Simulation summary

alpha-Al2O3 in R-3c, interstitial Ta, charge +2, spin 1/2, about Ci symmetry, nucleus: O with 4 Al at 1.88 to 2.20 Å and 1 Ta at 2.11 Å, 2.11 Å from the atom with the most spin, mean of 2 alike; HSE06 hybrid DFT (remark: this charge is never the stable one); ¹⁷O HFC principal value Aii (lowest in magnitude) 4.90 MHz; ¹⁷O principal hyperfine coupling constant (middle by magnitude) 8.38 MHz; ¹⁷O HFC principal value Aii (greatest in magnitude) -10.1 MHz; core correction A1c to the ¹⁷O Fermi-contact hyperfine coupling 3.02 MHz